DFT results

| crystal | case | theory | remark | O 1s binding energy shift in the initial-state approximation, relative to the O mean in the pristine film [eV] | O 1s binding energy shift without final-state effects, relative to the same atom in the absence of the defect [eV] |
|---|---|---|---|---|---|
| amorphous InGaZnO4 of low density (5.53 g/cm³) | O atom (bonded to 1 In, 1 Ga and 1 Zn; 3.32 Å from the defect) at interstitial H (charge -1; as H on metal; nearest metals In at 1.9 Å, In at 2.0 Å, In at 3.6 Å, In at 3.7 Å and In at 3.7 Å) | r²SCAN | not checked against measurements; a learned potential made the glass; usually not the lowest form at this charge; without the cell's charged background, about 0.2 eV higher per unit of positive charge; with the core hole its sign may differ | -0.17 | 0.01 |